formula	symmetry	system	method	valence band maximum below the vacuum level [eV]
BiSbTe3	R3m	freestanding sheet, 1 layer	vdW-DF-cx	5.16